Simulation summary

At the N12 level, TaNb2Mo2Rh in I4mm (at 12 GPa) shows a DOS near EF (about ±0.4 eV) of 0.683 states/eV per atom.

At the r2SCAN level, TiMo5 in P-1 shows a DOS near EF (about ±0.4 eV) of 0.563 states/eV per atom.